Simulation summary

We ran r²SCAN on Fe8AuB8 (Pmmn) and found that its G-modulus is 134 GPa and its modulus of elasticity in tension is 338 GPa.
We ran r²SCAN on As$_2$Ca$_3$In$_2$Mg$_3$SbSi$_3$Tl (P31m) and found that its magnetic moment per atom is 0.00 μB/atom.